Formula; Symmetry; Case; Theory; Remark; Substitution energy E_sub [eV]
Ti2MoC2Si; P3m1; Ga substituting for Si (6-fold site), 1 in 8; r2SCAN+SOC; doubtful: the cells may differ in a second way, such as a distortion that only some of them made, so their differences needn't come from the stated change; -0.14
C15 TiCo2; Fd-3m; substitutional Nb on the Co site (NbCo), 1 in 16; DFT-PBEsol; -; 0.88
SbAuF6; P-1; substitutional Cl on the F site (ClF) (site 2 of 3), 1 in 24; DFT (LDA); doubtful: it includes the strain energy of another functional's geometry; 1.22
InGa6As7; Cm; substitutional Bi on the As site (BiAs) (site 5 of 7), 1 in 21; DFT (LDA); doubtful: it includes the strain energy of another functional's geometry; 0.94
Hf9TiIn2; P4/mmm; Zr substituting for Hf (site 2 of 4), 1 in 18; r2SCAN+D3(BJ); -; -0.13
Ti4GaSiC2; P-6m2; substitutional Cd on the Ga site (CdGa), 1 in 4; WC; doubtful: it includes the strain energy of another functional's geometry; 1.09
Sc3Zr5N8; R-3m; substitutional C on the N site (CN) (next to 3 Sc and 3 Zr), 1 in 16; DFT-PBEsol; -; 2.21
CaPtGe; P213; substitutional Ta on the Ca site (TaCa), 1 in 8; DFT (r2SCAN); doubtful: it includes the strain energy of another functional's geometry; 3.37
Mn4As6S3; R3m; substitutional Ge on the As site (GeAs) (site 2 of 4), 1 in 12; SCAN; doubtful: it includes the strain energy of another functional's geometry; 0.43
Cr4InGeC2; P-6m2; substitutional Al on the Ge site (AlGe), 1 in 4; DFT-PBEsol; -; -0.07
Sc2GaAl3N6; P4mm; Y substituting for Sc (site 1 of 2), 1 in 8; hybrid DFT (HSE06); doubtful: it includes the strain energy of another functional's geometry; 2.08
ordered Hf0.5Ti0.5NiGe2; P4mm; substitutional Ta on the Hf site (TaHf), 1 in 4; hybrid DFT (HSE06); -; 0.96
spinel CdIn2O4; Fd-3m; Cu substituting for In, 1 in 8; hybrid DFT (HSE06); -; 3.70
Ni3Si; Pm-3m; Sb substituting for Si, 1 in 8; DFT (r2SCAN); -; 1.67
Y2CuNi3Ge4; P-4m2; substitutional Pb on the Ge site (PbGe) (site 2 of 3), 1 in 12; DFT (LDA); doubtful: it includes the strain energy of another functional's geometry; 1.86
ordered Mg0.25Zn0.75S; P-43m; substitutional Cl on the S site (ClS), 1 in 16; LAK; doubtful: it includes the strain energy of another functional's geometry; 1.94
NbMo2ReTe8; Pmm2; substitutional Bi on the Te site (BiTe) (site 4 of 4), 1 in 32; optB88-vdW; doubtful: it includes the strain energy of another functional's geometry; 1.43
HfNb3O6; R-3; substitutional As on the O site (AsO) (3-fold site), 1 in 24; DFT-PBEsol; doubtful: two programs disagree under PBEsol; 6.86
TaNb2Al; P4/mmm; substitutional Mo on the Ta site (MoTa), 1 in 8; BLYP; doubtful: it includes the strain energy of another functional's geometry; 0.04
purple plague (AuAl2); -; substitutional Ag on the Al site (AgAl), 1 in 32; SG4; doubtful; 0.97
ordered HgS0.5Se0.25Te0.25; I-42m; substitutional As on the Te site (AsTe), 1 in 4; PET-OMat-S (machine-learned potential); -; 0.86
Ag3VTe4; P-43m; substitutional Se on the Te site (Se(Te)), 1 in 16; hybrid DFT (HSE06); doubtful: it includes the strain energy of another functional's geometry; -0.38
Mo3S4; R-3; Nb substituting for Mo, 1 in 12; DFT-PBEsol; -; -0.51
ordered KPbAs0.5Sb0.5; P3m1; substitutional Se on the Sb site (SeSb), 1 in 4; PET-MAD-S 1.6 (machine-learned potential); -; -0.75
B1 CdSe; -; substitutional S on the Se site (SSe), 1 in 27; DFT (LDA); doubtful: it includes the strain energy of another functional's geometry; -0.24
TaCr2; Fd-3m; substitutional Mo on the Cr site (MoCr), 1 in 16; DFT (r2SCAN); -; 0.16
ordered Hf0.5Zr0.5As0.5P0.5; P63mc; substitutional Sb on the P site (SbP), 1 in 8; hybrid DFT (HSE06); -; 2.70
Hg3Zn4Te7; Cm; substitutional Al on the Zn site (AlZn) (site 1 of 4), 1 in 12; TM; doubtful: it includes the strain energy of another functional's geometry; 0.83
Ba3InSe4Br; Fmmm; substitutional S on the Br site (SBr), 1 in 4; BEEF-vdW; doubtful: it includes the strain energy of another functional's geometry; 2.22
V7Co; Im-3m; Zr substituting for V (next to 8 V), 1 in 28; PET-OMat-S (machine-learned potential); -; 1.32
Ir3Si; I4/mcm; substitutional Pd on the Ir site (PdIr) (13-fold site), 1 in 24; DFT (r2SCAN); -; 0.41
Sn6AsTe3S2; C2/m; substitutional Ti on the Sn site (TiSn) (site 1 of 2), 1 in 18; DFT-PBEsol; -; -1.47